Computed values

With EV93, we obtain for Sc substituting for Hf in Hf2Ni3Cu4 in C2/m (1 in 8) a mean density of states in a window of roughly ±0.4 eV centred on EF of 0.547 states/eV per atom.